Cs4RbSiBiAs2 in P21/m, no. 11, (1 0 1)-oriented surface
functional: r2SCAN
surface energy: 0.16 J/m2

Hf5ON4 in I4/m, no. 87
functional: r2SCAN
net magnetic moment μ: 0.00 μB/atom

GaIrSe3 in Pnma, no. 62
functional: r2SCAN+rVV10
bulk modulus B: 40 GPa

Pd7Ga2O10 in Imm2, no. 44, nonmagnetic calculation
functional: r2SCAN
crystal density: 7.59 g/cm^3
energy of cohesion: 4.22 eV atom⁻¹
total DOS at the Fermi energy: 0.07 per eV per atom

Ag2MgSnTe4 in I-4, no. 82
functional: r2SCAN
crystal density: 5.37 g/cm^3
signed distance to the hull of all other phases (positive above): -2 meV/atom
energy of cohesion: 2.86 eV atom⁻¹

Cs3In2As3 in Cmme, no. 67
functional: r2SCAN
calculated direct gap Eg^dir: 0.96 eV

Sn3As4 in I-42m
functional: r2SCAN+rVV10
modulus of elasticity in shear: 24 GPa
tensile modulus: 61 GPa

CuAl4BSe8 in F-43m, no. 216
functional: r2SCAN
net magnetic moment μ: 0.00 μB/atom